DFT results

The band of the bend of OH bonded to Si (the highest in wavenumber of 3 such; one mode per cell) at the reacting site after the step O-H* + Si(nPr)(OMe)3 → O-Si(OMe)3* + C3H8 on α-cristobalite SiO$_{2}$(101) surface with 4.9 single silanol groups per nm² (supercell cross-section 1.6 nm²) was studied in r2SCAN+rVV10 (remark: not checked against measurements; the product may have lower forms), where its integrated IR absorption intensity per cell, polarised along the surface normal equals 9.9 km/mol.
Within DFT-PBEsol, the band of the bend of NH bonded to Hf and two Si (the lower in wavenumber of 2 such; one mode per cell) at the reacting site after the step N-H* + Hf(NMe2)4 → N-Hf(NMe2)3* + HNMe2 on amorphous Si$_{3}$N$_{4}$ slab bearing 4.3 NH$_{2}$ and 4.3 NH per square nanometer of surface (supercell cross-section 1.2 nm²) (remark: not checked against measurements; one small patch, and a learned potential made the glass; the product may have lower forms) is found to have an integrated IR absorption intensity per cell, polarised along the surface normal of 52 km/mol.
The band of the bend of OH bonded to Ga and Mo (one mode per cell) at the reacting site before the step O-H* + O-MoO2Cl* → (O)2MoO2* + HCl (earlier: MoO2Cl2 binds at O-H and loses Cl as HCl) on amorphous InGaZnO4 with 6.9 OH per nm² (1.2 nm² cell) was studied in DFT-PBEsol (remark: not checked against measurements; one small patch, and a learned potential made the glass), where its integrated IR absorption intensity per cell, polarised along the surface normal equals 5.9 km/mol.
The band of the antisymmetric Si-H stretch of SiH2 bonded to two Si (one mode per cell) at the reacting site after the step Si2H6(g) → Si2H5* + H* (at the two atoms of one dimer (bare Si and bare Si)) on otherwise hydrogen-saturated 2×1 silicon (001) surface (supercell cross-section 2.4 nm²) was studied in r2SCAN+rVV10 (remark: not checked against measurements; the product may have lower forms), where its integrated IR absorption intensity per cell, polarised along the surface normal equals 13 km/mol.